Formula & Space group & Method & Result & experiment \\
\hline
triclinic HfAu$_{2}$S$_{3}$ & P$\bar{1}$ & r2SCAN+rVV10 & density ρ 8.27 g/cm^3; energy relative to competing phases 115 meV atom⁻¹; cohesive energy 4.74 eV/atom & - \\
AgSbTe2 & R-3m & r2SCAN+rVV10 & density ρ 7.24 g/cm^3; cohesive energy 2.84 eV/atom; density of states at the Fermi energy 0.246 per eV per atom & AgSbTe2 (Fm-3m): density 7.12 g/cm³ (X-ray density) \\
CrGeTe3 & R-3 & r2SCAN+rVV10 & density ρ 5.95 g/cm^3; energy relative to competing phases -44 meV atom⁻¹; cohesive energy 3.37 eV/atom & density 6.091 g/cm³ (trigonal, 293 K, calculated from X-ray cell) \\
Mn2Rh2S5 & C2/m & r2SCAN+rVV10 & density ρ 5.07 g/cm^3; energy relative to competing phases 65 meV atom⁻¹; cohesive energy 4.56 eV/atom; density of states at the Fermi energy 0.16 per eV per atom & - \\
rhombohedral AlPtO$_{2}$ & R$\bar{3}$m & DFT (r2SCAN) & density ρ 10.17 g/cm^3; energy relative to competing phases -9 meV atom⁻¹; cohesive energy 5.94 eV/atom; density of states at the Fermi energy 0.12 per eV per atom & - \\
ZrSi2-type hafnium disilicide & - & DFT (r2SCAN) & density ρ 8.02 g/cm^3; cohesive energy 5.79 eV/atom; density of states at the Fermi energy 0.21 per eV per atom & density 8.03 g/cm³ (orthorhombic, theoretical (X-ray) density) \\
triclinic MnCoSe$_{3}$ & P1 & r2SCAN+rVV10 & density ρ 6.28 g/cm^3; energy relative to competing phases 67 meV atom⁻¹; cohesive energy 3.83 eV/atom; density of states at the Fermi energy 0.11 per eV per atom & - \\
hexagonal NiLiN & P$\bar{6}$m2 & DFT-PBEsol & density ρ 3.56 g/cm^3; energy relative to competing phases 242 meV atom⁻¹; density of states at the Fermi energy 0.54 per eV per atom & - \\